| Compound | Space group | Case | Method | Remark | Result |
|---|---|---|---|---|---|
| gas-phase reaction Ru(EtCp)(dmpd) + Si(OH)4 → Ru(OSi(OH)3)(EtCp) + Hdmpd | - | second reactant: a molecular model of a silanol, in a model with no Si-H; surface modeled: silica; Hdmpd: 2,4-dimethyl-1,3-pentadiene, dmpd: 2,4-dimethylpentadienyl | transition-state theory with Eckart tunneling on ωB97M-V//ωB97X-D3(BJ) | not checked against measurements; part of the path wasn't followed, so the barrier may be higher | log10(k_∞/cm³ molecule⁻¹ s⁻¹) at 100 °C -27.2; log10(k_∞/cm³ molecule⁻¹ s⁻¹) at 200 °C -24.1; log10(k_∞/cm³ molecule⁻¹ s⁻¹) at 300 °C -22.7; log10(k_∞/cm³ molecule⁻¹ s⁻¹) at 400 °C -21.7 |
| the gas-phase ion-pair formation e⁻ + MgH(vinyl) → MgH⁺ + C2H3⁻ + e⁻ | - | - | CCSD(T)//ωB97X-D3(BJ) | not checked against measurements | thermodynamic threshold (T = 0 K) 9.35 eV |
| anatase TiO2 | I41/amd | copper atom occupying a titanium lattice site (Cu_{Ti}), charge +2, spin 5/2, about Cs symmetry, nucleus: Cu with 6 O at 1.93 to 2.01 Å, part of the defect and with the most spin | DD-PBE0 on HSE06 geometries | not checked against measurements; a lower, rearranged state exists | nuclear quadrupole coupling constant e²qQ/h of ⁶³Cu -7.81 MHz |
| H3PO4-mediated Ga–As bond scission in the GaAs model cluster Ga(OH)2(H2O)-AsH2 in water | - | 1 further explicit water, etchant at 1 mol/L, a path on which the metal first binds the new group | ωB97M-V/C-PCM//B3LYP-D4 | this method missed its lab check; the change with temperature is unreliable; the metal has fewer neighbors than in many solids, so may react far more easily than its film; the metal may hold too few waters; ωB97M-V's barriers on metals are below measured ones | log10 of the Eyring rate constant per bond (s⁻¹) at 80 °C and 1 M etchant 1.9; log10 of the Eyring rate constant per bond (s⁻¹) at 160 °C and 1 M etchant 4.1 |
| the reaction IrCl(CO)2* → IrCl(CO)* + CO* on Ir(111) | - | - | optB88-vdW//rev-vdW-DF2 | the same calculation in rev-vdW-DF2 missed its lab check | E_a from the adsorbed reactant 0.41 eV |
| otherwise H-terminated Ge(110) | - | reaction SiH2I2(g) → SiH2I* + I* (dissociative adsorption) at two bonded surface atoms (bare Ge and bare Ge), cell cross-section 1.36 nm² parallel to the surface | r2SCAN+rVV10 | - | ZPE shift of the forward reaction barrier, from the adsorbed state -0.01 eV; zero-point energy correction to the transition-state energy relative to the separated reactants 0.00 eV; zero-point correction to E_ads before reaction 0.01 eV; zero-point vibrational contribution to the energy of reaction, with the separated reactants as the zero of energy and the product as the final state 0.03 eV |
| tetragonal Pb2Pt | I4/mcm | structure optimized with r2SCAN | HSE | - | average Fermi velocity 9.19 ×10⁵ m/s |
| 4H-SiC | P63mc | Ti on Si's site next to a vacancy of C, on the hexagonal site of C and the quasi-cubic site of Si, net spin 1 μB at charge +1 and 0 μB at charge 0 | HISS | the spin is unsure; a lower electronic state was found; such barriers missed their lab check, and real ones can be far lower | Marcus-theory energy barrier to electron capture, initial charge +1 0.92 eV; classical hole capture barrier at charge 0 from the configuration coordinate diagram 0.76 eV; nonradiative hole capture barrier in the Marcus approximation, charge state 0 before capture 0.59 eV |
| SnCl⁻ + Br dissociation channel of electron attachment to an isolated SnClBr molecule | - | - | r2SCAN-D4//ωB97X-D3(BJ) | not checked against measurements | thermodynamic threshold (T = 0 K) 2.01 eV |
| substitutional As on the Si site 2.3 Å below the Mo/Si-terminated (110) surface of tetragonal MoSi2 | - | - | RPBE on rescaled rev-vdW-DF2 geometries | the same calculation in rev-vdW-DF2 missed its lab check on pure metals | As-on-Si defect formation energy E_f (chemical potentials: gas-phase AsH3 − 3/2 H2 for As, elemental solid for Si) 0.48 eV; energy of segregation from the corresponding site 4.5 Å deep to this site (negative if favorable) -0.03 eV |
| β-ZrF4(100) + 1 ZrF4 unit | - | reaction Zr* + F* + HNMe2(g) → Zr(NMe2)* + HF(g) at the added Zr atom (originally bonded to 6 F), simulation cell with a 1.54 nm² cross-section parallel to the surface | rev-vdW-DF2//r2SCAN+rVV10 | not checked against measurements | ligand-uptake reaction energy 0.74 eV |
| bare tungsten(110) | - | reaction Mo(CO)6 → Mo(CO)5* + CO* at a full inhibitor layer of hexanethiol (bound by HexSH → C6H13S* + ½ H2; 6.1 per nm²), less one molecule per cell,, cell footprint 1.48 nm² | r2SCAN+rVV10 | not checked against measurements; a lower path may exist; the reference layer relaxed to a lower form; the top may be a constrained point on the way into the layer | transition-state energy referenced to the reactants at infinite separation 2.49 eV; shift of the transition-state energy by the inhibitor, inhibited less uninhibited surface, each at its best site 8.09 eV |
| Sn at the Σ17 (530)[001] symmetric tilt grain boundary in bcc Mo | - | one solute atom per 0.87 nm² | r²SCAN | not checked against measurements | surface segregation energy from a substitutional site in bulk Mo, solute at its most stable site on either fracture surface (negative if bound) -2.88 eV |
| an isolated pair of neutral Cr and Rh atoms | - | lowest electronic state found, relative to the separate atoms | scalar-relativistic PBE0 | not checked against measurements | V(r = 2 Å) -1.026 eV |
| butanal adsorbed on hydroxylated α-Al2O3(0001), with 15.3 bridging OH per nm² | - | adsorbed without dissociation, 0.73/nm² | r2SCAN+rVV10 | not checked against measurements | E_ads (negative for stable adsorption) -0.72 eV |
| bare NiSi(010) slab cut from the Pnma cell with b as its shortest edge | - | reaction aniline → NHPh* + H* (by N-H scission), cell footprint 1.13 nm² | rev-vdW-DF2//r2SCAN+rVV10 | r2SCAN+rVV10 missed its lab check on barriers; the slab has a lower form | activation energy E_a referenced to the adsorbed state 0.94 eV; transition-state energy referenced to the reactants at infinite separation -0.98 eV |
| beta-WB | - | r2SCAN cell and atomic positions, with b > a > c | GGA-PBEsol | - | resistivity–mean free path product for transport along a, constant-λ approximation 8.51 ×10⁻¹⁶ Ω m²; resistivity–mean free path product for transport along b, constant-λ approximation 7.48 ×10⁻¹⁶ Ω m²; c-axis ρ₀λ figure of merit in the constant-mean-free-path approximation 5.68 ×10⁻¹⁶ Ω m²; ρλ product (constant mean free path, from the direction-averaged conductivity) 7.02 ×10⁻¹⁶ Ω m² |
| Ti atom at the [1-210]-axis symmetric tilt grain boundary on the (10-11) plane of hcp Ru | - | solute coverage of one atom per 0.66 nm² | GGA-PBEsol | the same calculation in r2SCAN missed its lab check | solute binding energy at the most stable site relative to a substitutional site in bulk Ru, negative if bound -0.27 eV |
| Ti segregated to the coincidence interface between Ru(0001) and Ta-terminated TaN(0001) in the WC structure | - | most stable site, solute coverage 1 atom per 1.01 nm², 16:13 coincidence cell, 13.9° rotation, TaN strained 2.2% and 2.2% | r²SCAN | an idealized interface, with no sites tried inside the TaN | closest Ti-Ru separation at the solute atom 2.60 Å; Ti solute charge from Bader analysis 1.46 e; Hirshfeld magnetic moment on the Ti solute atom 0.00 Bohr magnetons; Ti solute Voronoi volume 13.9 Å³ |
| orthorhombic YSi | Cmcm | Si–vacancy pair on the Y sublattice | RPBE | the same calculation in r2SCAN missed its lab check on diffusion in compounds; a lower path may exist | activation energy for migration along [100] 1.50 eV; activation energy for diffusion along a (formation + migration), stoichiometric crystal at 300 °C 5.66 eV; E_m (∥ a) from the lowest metastable minimum on the path 1.38 eV; b-axis migration barrier 1.59 eV; Q_b (formation plus migration), stoichiometric composition at 300 °C 5.76 eV; b-direction migration barrier E_m (reference: lowest metastable intermediate on the path) 1.47 eV |
| a-HfSiO4 | - | reaction Si-O + H2O → Si-OH + H-O of one molecule with one Si-O bond, single site chosen for a low-energy product: bond length 1.68 Å, Si under attack with 4 O neighbors, departing O with 2 Si neighbors and a bond angle of 130° | r2SCAN on r2SCAN+rVV10 geometries | the same calculation in r2SCAN+rVV10 missed its lab check on reaction energies; a learned potential made the glass; other bonds change too; the search is unsure in glasses with a metal | energy of reaction from the separated gas molecule and glass, negative when energetically favored -0.77 eV |
| amorphous In-Ga oxide (In:Ga = 1:2) | - | Ga atom (bonded to 5 O; 3.79 Å from the defect) at an O vacancy holding two H (charge 0; as two H on metals; the missing O was bonded to 4 Ga; nearest metals Ga at 1.6 Å, Ga at 2.1 Å, Ga at 2.3 Å, Ga at 2.3 Å and Ga at 3.2 Å) | HSE06 on r2SCAN geometries | such values missed their lab check; a learned potential made the glass | ⁷¹Ga quadrupolar coupling constant C_Q -15.0 MHz |
| amorphous In-Ga-Zn oxide (In:Ga:Zn = 1:1:4) | - | O atom (bonded to 1 In, 1 Ga and 1 Zn; 3.77 Å from the defect) at an O vacancy (charge +2; the missing O was bonded to 1 In, 1 Ga and 1 Zn; nearest metals Ga at 1.9 Å, In at 2.1 Å, Zn at 2.3 Å, Zn at 3.2 Å and Zn at 3.3 Å) | LAK on r2SCAN geometries | such values missed their lab check; a learned potential made the glass; includes a lasting rearrangement of the glass | ¹⁷O NMR quadrupolar coupling parameter C_Q 5.18 MHz |
| gaseous Sn(tBu)(NMe2)3 | - | - | PBE0-D3(BJ) | - | R(Sn-C), central atom-ligand 2.178 Å; smallest Sn-N interatomic distance, central atom to ligand 2.024 Å; longest Sn-N bond length, centre to ligand 2.035 Å; IAO charge on the central Sn 1.35 e; Bader charge of the central Sn atom 1.98 e |